DFT results

crystal, case, functional, remark, energy (enthalpy) relative to AcBbA BcCaB stacking [meV per unit cell]
bilayer of α-In2Se3 (fourfold side down) on α-In2Se3 (fourfold side up) in AcBbA AbBcA stacking, "vertical pressure Pz = 2 GPa, site labels in bottom-up order, uppercase anions", HSE06-D3(BJ) on r2SCAN+rVV10 geometries, "not checked against measurements; a layer's own planes slip at some shifts, so it may keep its form only by symmetry; sensitive to the layer spacing, which this method didn't relax", 277.78